Calculated properties

NaBCl4 (I41/a) was studied in r²SCAN+rVV10, where its computed band gap equals 5.71 eV.

Within r²SCAN+U, rhombohedral Li₃FeF₆ (lithium hexafluoroferrate) (R3) is found to have a depth of the polar well of 8.2 meV per atom and a barrier to reversing the polarisation of 24.4 meV per atom.